{"formula": "YRu3AlSn", "sg": "#187", "xc": "HSEsol", "remark": "doubtful", "density of states N(E) averaged over approximately E_F ± 0.2 eV [states/eV per atom]": 0.606}
{"formula": "Zr2CoZn", "sg": "#123", "xc": "r²SCAN+rVV10", "remark": "not the ground state; doubtful", "density of states N(E) averaged over approximately E_F ± 0.2 eV [states/eV per atom]": 0.716, "average v_F [10⁵ m/s]": 3.279}
{"formula": "Ba2Ga3Al4Ge", "sg": "#115", "case": "(001) plane strained biaxially by +3%", "xc": "rMS-RPBEl", "density of states N(E) averaged over approximately E_F ± 0.2 eV [states/eV per atom]": 0.271}
{"formula": "Os2Co3Ge", "sg": "#164", "case": "in the Fe2Co3Ge lattice", "xc": "SCAN", "density of states N(E) averaged over approximately E_F ± 0.2 eV [states/eV per atom]": 0.781, "spin polarisation of the electronic states near the Fermi level [%]": -36.98, "largest on-site spin moment [μ_B]": 1.419}